Simulation summary

compound	space group	system	theory	remark	result
Ge6 Hf4 Ni3 Pt3 Zr2	Pmm2	-	r2SCAN	-	ΔEf -0.94 eV atom⁻¹
GeSiO4	C2221	(110) surface, 15.0 Å film	LAK	doubtful: it includes the strain energy of another functional's geometry	surface energy σ 1.16 J m⁻²
LiRh2Si2	P4/mbm	neutral Li-on-Si antisite, 30-atom cell, from the pure elements	PBE	-	formation energy E_f -0.20 eV
(110) O4 Si1 Th1 surface	I4_1/amd	thickness t = 10.1 Å	r2SCAN+D3(BJ)-ATM	-	surface energy σ 1.38 J m⁻²